First-principles data

* clean monoclinic ZrO2(-111) surface, S atom (bonded to H and C, and to Zr of the surface; donating an H bond to O) of intact adsorbed MeSH, coverage 0.75 × 10¹⁴ cm⁻²: r2SCAN+rVV10 (remark: at best metastable, as a reacted form is lower) bond length S-H 1.37 Å, bond length S-C 1.81 Å, bond length S-Zr (to the surface) 2.81 Å, hydrogen-bond length from H to its acceptor (donated to O) 1.90 Å, height above the adsorbate-free surface's top heavy atom 1.6 Å
* TiO2(101) (anatase, clean surface), S atom (bonded to H and C, and to Ti of the surface) of intact adsorbed MeSH, coverage 0.86 × 10¹⁴ cm⁻²: r2SCAN+rVV10 bond length S-H 1.35 Å, bond length S-C 1.81 Å, bond length S-Ti (to the surface) 2.70 Å, height above the adsorbate-free surface's top heavy atom 1.8 Å